Calculated properties

Calculations on As1 In2 O8 Ta1 [Cmmm] with DFT (PBEsol) (remark: without LO-TO splitting) yield an ω_max(Γ) of 810 cm⁻¹.

With r2SCAN meta-GGA, we obtain for Mo2Ru4AgAl [R-3m] (-3.6% uniaxial strain along [0001], other dimensions held) a lowest zone-center optical phonon frequency (negative if imaginary) of 125.3 cm⁻¹.